crystal & system & theory & remark & minimum Hf–O bond length [Å] & max. Hf-O bond distance [Å] & shortest Hf–Cl bond length to the adsorbate [Å] & longest Hf–Cl bond length to the adsorbate [Å] \\
\hline
bare, unpassivated (001) surface of the monoclinic polymorph of HfO2 & surface Hf atom (bonded to 5 O, and to 2 Cl of the adsorbate; 0.7 Å below the adsorbate-free surface's top heavy atom) beside reacted TiCl4 (split into Cl3Ti (on Hf and O) and Cl (on Hf)), coverage = 0.95/nm2 & r²SCAN+rVV10 & the surface is metastable, as it has a lower form; other products may be lower & 1.95 & 2.34 & 2.53 & 2.80 \\